{"compound": "HfGe₄SiN₈", "space_group": "R3m", "method": "PET-OMAD-S (machine-learned potential)", "mean atomic volume [Å3/atom]": 10.3}
{"compound": "Pb₂ZrTiO₆", "space_group": "P4mm", "method": "MACE-MPA-0 (machine-learned potential)", "mean atomic volume [Å3/atom]": 14.3}